| Formula | Space group | System | Theory | Result |
|---|---|---|---|---|
| Pb2TiVS6 | Pmm2 | -0.8% biaxial strain in the (001) plane | LDA | lattice constant a 4.584 Å; lattice constant b 9.098 Å; lattice constant c 5.132 Å; density 5.474 g/cm³; mean distance to the nearest neighbour 2.336 Å; shortest distance from V to its first shell of neighbours 2.058 Å |
| Cu2InAlO4 | No. 164 | under 4.5 GPa pressure | PBE | lattice constant a 3.065 Å; lattice constant c 11.63 Å; density 5.843 g/cm³; mean distance to the nearest neighbour 1.905 Å; shortest distance from O to its first shell of neighbours 1.849 Å; longest distance from O to its first shell of neighbours 1.988 Å |